Simulation summary

Within DFT (r2SCAN), Co substituting for Ni (site 3 of 3) in Mn2Ni5Ge [Pbam] (1 in 20) is found to have an electronic DOS in a window of about ±0.4 eV centered on the Fermi energy of 0.425 states/eV per atom, a spin polarization near the Fermi level of -12.01 %, a total spin moment per cell of 41.84 μ_B and a maximum local spin moment of 3.718 μ_B.

The neutral barium self-interstitial (Ba_i) in BaCu3Pd2 [P6/mmm, hexagonal] (cell size N_atoms = 36) was studied in SG4, where its electronic DOS in a window of about ±0.4 eV centered on the Fermi energy equals 0.345 states/eV per atom.